Task: estimate the r²SCAN+rVV10 result for Rb4CrNp3S8 (R-3m).
Answer: NN Cr–S separation 2.62 angstrom, NN Np–S separation 2.79 angstrom and NN Rb–S separation 3.25 angstrom